{"formula": "La2AlInO6", "sg": "R-3", "case": "on the lattice of La2ScAlO6", "xc": "QSGW", "computed band gap [eV]": 7.4}
{"formula": "Sc3BP4", "sg": "R3m", "xc": "DFT-HSE06", "computed band gap [eV]": 1.6}
{"formula": "C6HBr2N3O6", "sg": "C2", "case": "at 1.5 GPa", "xc": "GW (G0W0@r2SCAN)", "computed band gap [eV]": 4.8}
{"formula": "TiSn₃S₇Te", "sg": "No. 156", "case": "uniaxial strain ε = +1.2% along [112̄0]", "xc": "r2SCAN+rVV10", "computed band gap [eV]": 0.0}
{"formula": "stibnite diantimony trisulfide", "case": "uniaxial strain ε = +1.5% along [001]", "measured": "unstrained Sb2S3 (antimonite, Pnma): band gap 1.7 eV", "xc": "HSE06+D3(BJ)", "computed band gap [eV]": 1.9}
{"formula": "corrosive sublimate", "sg": "No. 62", "case": "(100) in-plane biaxial strain of +4.5%", "measured": "unstrained HgCl2 (Pnma): band gap 4.4 eV", "xc": "GW (G0W0@PBE)", "computed band gap [eV]": 5.4}
{"formula": "Li₂MnSiSe₄", "sg": "No. 121", "case": "(001) in-plane biaxial strain of +0.75%", "xc": "MS2", "computed band gap [eV]": 2.0}
{"formula": "NaBaSrO6At", "sg": "F-43m", "xc": "DFT-HSE06", "computed band gap [eV]": 2.9}
{"formula": "Fe₅Al₃", "sg": "No. 65", "xc": "HISS", "computed band gap [eV]": 0.0}
{"formula": "LiCdInSe₃", "sg": "No. 8", "case": "(010) in-plane biaxial strain of +1%", "xc": "rSCAN", "computed band gap [eV]": 1.4}
{"formula": "LaNiCu₂", "sg": "No. 160", "xc": "r2SCAN+SOC", "computed band gap [eV]": 0.0}
{"formula": "AuCu₂Li", "sg": "No. 119", "xc": "DFT-HSE06", "computed band gap [eV]": 0.0}